{"compound": "Sr2PtAg", "space_group": "#38", "method": "r2SCAN meta-GGA", "ratio of absorption cross-section to particle volume for a small sphere suspended in water at wavelengths of 400 to 700 nm [μm²/μm³]": 23, "ratio of absorption cross-section to particle volume for a small sphere suspended in water at wavelengths of 700 to 1350 nm [μm²/μm³]": 9.3}
{"compound": "SrPtIn4", "space_group": "#63", "method": "r2SCAN meta-GGA", "reflectance at 450 nm [%]": 62, "reflectance at 550 nm [%]": 66, "reflectance at 633 nm [%]": 70, "reflectance at 650 nm [%]": 69}